Simulation summary

[r2SCAN + SOC] GaHfCo₂ (P4/mmm): orbital moment of Hf for c-axis magnetisation = 0.000 μ_B
[r2SCAN + SOC] Ni₅GeSe₂ (I4/mmm): orbital moment of Se for c-axis magnetisation = 0.003 μ_B, orbital moment of Se for a-axis magnetisation = 0.002 μ_B
[r2SCAN + SOC] MnCo2InC (P4/mmm): orbital contribution to the Mn magnetic moment with spins oriented along [1 1 0.85] = 0.013 μ_B, orbital contribution to the Co magnetic moment with spins oriented along [1 1 0.85] = 0.059 μ_B, Mn orbital magnetic moment (spin quantization axis along [1 −1 0]) = 0.014 μ_B
[r2SCAN + SOC] Pd₈Fe₂Zr (C2/m): Fe orbital magnetic moment (spin quantization axis along b) = 0.058 μ_B, orbital contribution to the Zr magnetic moment with spins oriented along [0.36 0 1] = -0.004 μ_B, orbital contribution to the Fe magnetic moment with spins oriented along [0.36 0 1] = 0.064 μ_B
[r2SCAN + SOC] SrRhSbO6 (P312): orbital moment of Rh for c-axis magnetisation = 0.028 μ_B, O orbital magnetic moment (spin quantization axis along [1 −1 0]) = 0.008 μ_B
[r2SCAN + SOC] Pt₁₂Mn₃Hf (P4/mmm): orbital moment of Hf for c-axis magnetisation = 0.005 μ_B, orbital moment of Hf for a-axis magnetisation = 0.008 μ_B
[r2SCAN + SOC] RuHCl₆ (C2/m): orbital contribution to the Ru magnetic moment with spins oriented along [1 0 −0.97] = 0.025 μ_B, orbital contribution to the Ru magnetic moment with spins oriented along [0.95 0 1] = 0.012 μ_B
[r2SCAN + SOC] NiCoSc₂ (P4/mmm): orbital moment of Sc for c-axis magnetisation = -0.006 μ_B, orbital moment of Sc for a-axis magnetisation = -0.006 μ_B
[r2SCAN + SOC] Ni₉Fe₂W (P4/mmm): orbital moment of Fe for c-axis magnetisation = 0.062 μ_B, orbital moment of Fe for a-axis magnetisation = 0.059 μ_B
[r2SCAN + SOC] Co₃Sr₂ (P-3m1): orbital moment of Sr for c-axis magnetisation = 0.000 μ_B, orbital moment of Sr for a-axis magnetisation = -0.003 μ_B
[r2SCAN + SOC] ZnPd₂Mn (P4/mmm): orbital moment of Mn for c-axis magnetisation = 0.012 μ_B, orbital moment of Pd for c-axis magnetisation = 0.017 μ_B, orbital moment of Mn for a-axis magnetisation = 0.010 μ_B, orbital moment of Pd for a-axis magnetisation = 0.017 μ_B
[r2SCAN + SOC] Hf6Zr2Fe (P-62m): orbital moment of Fe for a-axis magnetisation = 0.038 μ_B
[r2SCAN + SOC] LaMnNi4 (P-6m2): orbital moment of La for c-axis magnetisation = -0.013 μ_B, orbital moment of Mn for c-axis magnetisation = 0.003 μ_B, orbital moment of La for a-axis magnetisation = -0.007 μ_B, orbital moment of Mn for a-axis magnetisation = 0.012 μ_B
[r2SCAN + SOC] In₂CoMg (Imm2): orbital contribution to the Co magnetic moment with spins oriented along [0 1 0.07] = 0.086 μ_B
[r2SCAN + SOC] Ir₃Ni (R-3m): orbital moment of Ni for a-axis magnetisation = 0.024 μ_B
[r2SCAN + SOC] PtNi₈LaCa₂ (R-3m): orbital moment of La for a-axis magnetisation = -0.007 μ_B
[r2SCAN + SOC] Fe₂Sr₂BaN₄ (Immm): orbital contribution to the Fe magnetic moment with spins oriented along [0.04 1 0] = 0.030 μ_B, orbital moment of Fe for c-axis magnetisation = 0.034 μ_B
[r2SCAN + SOC] Ni₄Fe₃Zr₂ (C2/m): Zr orbital magnetic moment (spin quantization axis along [104]) = -0.010 μ_B, Ni orbital magnetic moment (spin quantization axis along [104]) = 0.029 μ_B, Zr orbital magnetic moment (spin quantization axis along b) = -0.016 μ_B
[r2SCAN + SOC] Co₈TaHf₂Sc (R3m): orbital moment of Sc for c-axis magnetisation = -0.028 μ_B, orbital moment of Ta for c-axis magnetisation = 0.016 μ_B, orbital moment of Sc for a-axis magnetisation = -0.018 μ_B, orbital moment of Ta for a-axis magnetisation = 0.013 μ_B
[r2SCAN + SOC] TaNiVS4 (Imma): Ta orbital magnetic moment (spin quantization axis along b) = -0.030 μ_B
[r2SCAN + SOC] PtNi₄Fe (Cmmm): Fe orbital magnetic moment (spin quantization axis along b) = 0.069 μ_B, Pt orbital magnetic moment (spin quantization axis along b) = 0.088 μ_B, orbital moment of Fe for c-axis magnetisation = 0.060 μ_B, orbital moment of Pt for c-axis magnetisation = 0.096 μ_B
[r2SCAN + SOC] Rh₂Ni₂Co₃ (C2/m): orbital contribution to the Ni magnetic moment with spins oriented along [1 0 −0.22] = 0.057 μ_B, orbital contribution to the Rh magnetic moment with spins oriented along [1 0 −0.22] = 0.052 μ_B, orbital contribution to the Ni magnetic moment with spins oriented along [0.26 0 1] = 0.057 μ_B, orbital contribution to the Rh magnetic moment with spins oriented along [0.26 0 1] = 0.054 μ_B
[r2SCAN + SOC] MnLiBr₃ (P2₁/m): orbital contribution to the Mn magnetic moment with spins oriented along [−0.55 −0.33 1] = 0.014 μ_B, orbital contribution to the Mn magnetic moment with spins oriented along [−0.19 1 0] = 0.013 μ_B
[r2SCAN + SOC] InZnCo₂ (Pmmm): orbital moment of In for a-axis magnetisation = -0.001 μ_B, orbital moment of In for c-axis magnetisation = -0.002 μ_B
[r2SCAN + SOC] Ti₂ZrSe₄ (C2/m): orbital contribution to the Zr magnetic moment with spins oriented along [0.17 0 1] = -0.008 μ_B, orbital contribution to the Ti magnetic moment with spins oriented along [0.17 0 1] = -0.009 μ_B
[r2SCAN + SOC] Ga₂RhMn (P4/mmm): orbital moment of Mn for c-axis magnetisation = 0.026 μ_B, orbital moment of Rh for c-axis magnetisation = 0.009 μ_B, orbital moment of Mn for a-axis magnetisation = 0.007 μ_B, orbital moment of Rh for a-axis magnetisation = 0.006 μ_B
[r2SCAN + SOC] SrTcO3 (Imma): orbital moment of Tc for a-axis magnetisation = -0.039 μ_B, Tc orbital magnetic moment (spin quantization axis along b) = -0.038 μ_B
[r2SCAN + SOC] SnNbMoO6 (P42nm): orbital moment of Nb for c-axis magnetisation = -0.002 μ_B, orbital moment of Mo for c-axis magnetisation = -0.061 μ_B, orbital moment of Nb for a-axis magnetisation = -0.005 μ_B, orbital moment of Mo for a-axis magnetisation = -0.064 μ_B
[r2SCAN + SOC] FeMnLaSi₂ (I-4m2): orbital contribution to the Mn magnetic moment with spins oriented along [1 0 −0.34] = 0.017 μ_B, orbital contribution to the Fe magnetic moment with spins oriented along [1 0 −0.34] = 0.072 μ_B, Mn orbital magnetic moment (spin quantization axis along b) = 0.011 μ_B, Fe orbital magnetic moment (spin quantization axis along b) = 0.062 μ_B
[r2SCAN + SOC] HfFeIrSn (F-43m): orbital moment of Fe for c-axis magnetisation = 0.052 μ_B, orbital moment of Fe for a-axis magnetisation = 0.048 μ_B, orbital moment of Ir for a-axis magnetisation = 0.009 μ_B
[r2SCAN + SOC] Li2ReO3 (R-3c): orbital moment of Re for c-axis magnetisation = -0.105 μ_B, orbital moment of Re for a-axis magnetisation = -0.127 μ_B
[r2SCAN + SOC] NiCo₆La₁₂ (Im-3): orbital moment of La for c-axis magnetisation = -0.005 μ_B, orbital moment of Ni for c-axis magnetisation = 0.028 μ_B, La orbital magnetic moment (spin quantization axis along b) = -0.004 μ_B, Ni orbital magnetic moment (spin quantization axis along b) = 0.026 μ_B